Simulation summary

Calculations on dicopper oxide in Imma, no. 74 (+1% (010) biaxial strain) with DFT-PBEsol yield a computed band gap of 0.0 eV. As measured, unstrained Cu2O (phase not stated) has a band gap of 2.17 eV (2 K, direct, dipole-forbidden; yellow exciton series limit, exciton absorption spectrum).
Calculations on ScLaO2Se in Cmcm, no. 63 (ε_[100] = +3.6%, uniaxial) with DFT-r2SCAN yield a computed smallest direct gap of 2.523 eV.